Calculations on tetragonal AgAl2CuTe4 (No. 82) (biaxial ε∥ = +3%, (100) plane) with LDA (VWN) yield a calculated smallest direct gap of 0.748 eV.
Calculations on cubic La3SSc (No. 221) with DFT-LDA yield a VRH shear modulus G of 26.74 GPa, a Young's modulus E in the Hill approximation of 68.98 GPa, an elastic tensor component C11 of 126.7 GPa, an elastic tensor component C12 of 18.70 GPa, an elastic tensor component C44 of 16.01 GPa and a Poisson's ratio from the Hill-averaged bulk and shear moduli of 0.290.
Calculations on rhombohedral AlGaNP (No. 160) (biaxially strained by +1% in the (0001) plane, cell otherwise fixed) with TM yield a ΔE vs. the undeformed cell of 2.254 meV/atom and a direction-averaged in-plane stress σip (positive for tension) of 2.537 GPa.
With SCAN+rVV10, we obtain for tetragonal Ag2BePbSe4 (No. 82) (using the BeAg2GeSe4 cell parameters) a calculated electronic band gap of 0.24 eV.
With N12, we obtain for LiLaSn2O6 (R3) a direction-averaged optical dielectric constant of 4.421, a n_avg (long-wavelength limit, mean over directions) of 2.103 and an optical birefringence (extraordinary minus ordinary) of -0.037.
With DFT-LDA, we obtain for orthorhombic Pd2Ta (No. 71) a frequency of the lowest Γ-point optical mode (negative values denote imaginary frequencies) of 124.5 1/cm.
With r²SCAN, we obtain for tetragonal InNSc2Y (No. 123) (+1.5% [110] uniaxial strain, lateral dimensions fixed) (remark: without LO-TO splitting) a maximum zone-center phonon frequency (no LO-TO splitting) of 469 1/cm.
Calculations on rhombohedral Ga3InO8Zn2 (No. 166) with HSE yield a calculated smallest direct gap of 3.852 eV.
With r²SCAN, we obtain for trigonal Ag2Cu2MgSr (No. 164) (using the SrMgCu2Zn2 cell parameters) a frequency of the lowest Γ-point optical mode (negative values denote imaginary frequencies) of 59.69 1/cm.
With GGA-PBEsol, we obtain for hexagonal InZn6Zr2 (No. 191) an E_form of -0.18 eV atom⁻¹.
With PBEsol+DMFT, we obtain for orthorhombic MoTa8W3 (No. 71) a calculated electronic band gap of 0.00 eV.
Calculations on tetragonal CuLaP (No. 109) with GGA-PBEsol yield an E_form of -1.04 eV atom⁻¹.